formula	space group	system	functional	remark	result
hydroxylated rutile SnO2(110) with 4.7 terminal OH and 4.7 bridging OH per nm²	-	reaction O-SnCl3* + H2O → O-SnCl2(OH)* + HCl (co-reactant's ligand exchange; following O-H* + SnCl4 → O-SnCl3* + HCl; the grafted Sn is bonded to one O and one OH of the surface), 1.29 nm² cell	transition-state theory on RPBE//r2SCAN+rVV10	r2SCAN+rVV10 missed its lab check on barriers; sensitive to the slab's thickness	log10 of the number of barrier crossings per second per free site from the gas at 1 Torr, 100 °C -7.9; log10 of the number of barrier crossings per second per free site from the gas at 1 Torr, 200 °C -5.9; log10 of the number of barrier crossings per second per free site from the gas at 1 Torr, 300 °C -4.6; log10 of the number of barrier crossings per second per free site from the gas at 1 Torr, 400 °C -3.6
bare α-Al2O3(0001)	-	reaction SiH4 → SiH3* + H* (dissociative adsorption), 1.37 nm² cell	rev-vdW-DF2//r2SCAN+rVV10	r2SCAN+rVV10 missed its lab check on barriers; other bonds change too	barrier height ΔE‡ referenced to the adsorbed reactant state 0.28 eV; relative energy of the TS (separated reactants = 0) -0.22 eV; activation barrier for the reverse reaction 1.91 eV
surface reaction Ta(N(CH3)2)5(NH3)* → Ta(N(CH3)2)4(NH3)* + N(CH3)2* on ε-TaN(10-11) with N termination	-	-	RPBE//rev-vdW-DF2	the top lies below the separated reactants or products	barrier height from the adsorbed reactant to the transition state -0.08 eV
the reaction HCl* → Cl* + H* on Si-terminated NbSi2(10-12) precovered with 5.2 Cl per nm²	-	1.53 nm² cell	harmonic transition-state theory on RPBE//rev-vdW-DF2	any barrier to entering the layer is left out	log10 of the reactive sticking coefficient at 300 °C, neglecting site blocking by the layer -5.4
F-covered monoclinic ZrO2(-111), 18.0 F atoms/nm²	-	reaction Zr* + 4 F* + 3 CH3COOH(g) → Zr vacancy + ZrF(CH3COO)3(g) + 3 HF(g) at a top Zr atom (originally bonded to 6 F; already out on the surface, 6.4 Å from its lattice site), in a rebuilt form of the surface, 1.33 nm² cell	r2SCAN+rVV10	this method missed its lab check on which materials etch; the surface has many rebuilt forms, and lower ones may exist; the surface is metastable, as it has a lower form	energy of the overall reaction per atom removed 2.74 eV
an antiparallel bilayer of CdI2-type ZnCl2 on PtS2 in AbC AcB stacking	-	sites lettered from the bottom, anions in capitals, strained to a common lattice	DFT-LDA	not checked against measurements	spacing of the atomic planes bounding the van der Waals gap 2.913 Å; electrostatic potential difference (vacuum above minus vacuum below) 257.0 mV; ω_shear (rigid layers) 18.5 cm⁻¹; ω_LBM (rigid layers) 31.4 cm⁻¹
diamond-cubic Ge	Fd-3m	vanadium (V, which isn't a vacancy) on Ge's site, at the measured lattice, charge -1, spin 1, about Td symmetry, nucleus: V with 4 Ge at 2.46 to 2.47 Å, part of the defect and with the most spin	r2SCAN on HSE06 geometries	-	local spin population from Voronoi analysis 2.197 electrons
the aqueous cleavage of the Ge-O bond of Ge(GeH3)3-OH (a cluster model of germanium) by OH⁻	-	3 further explicit waters, etchant at 1 mol/L, associative path	ωB97M-V/SMD//B3LYP-D4	this method missed its lab check; no saddle was found, so a constrained structure stands in for it	ΔE‡_el (separated reactants → TS1, Ge-O bond formation) -28.9 kJ/mol